Calculated properties

With PET-MAD-S 1.6 (machine-learned potential), we obtain for a neutral Sr-on-Mg antisite (site 1 of 3) in SrMg6Al2 in P4/mmm (72-atom cell, from the pure elements) an E_form of 0.8 eV.